Calculated properties

Calculations on the gas-phase complex formed between HfI4 and HN(CH3)2 before protolysis releases HI and leaves Hf(N(CH3)2)I3 (spin multiplicity 1) with ωB97X-D3(BJ) yield a H-I distance (bond that the reaction forms) of 3.24 Å and a H-I Mayer bond order (bond that the reaction forms) of 0.00.
Calculations on the reactant complex of the gas-phase addition WOF4 + HCOOH → W(HCOO)(OH)F4 (singlet) with PW6B95-D3(BJ)//ωB97X-D3(BJ) (remark: not checked against measurements) yield an enthalpy at 298 K relative to the separated reactants of -50.8 kJ/mol.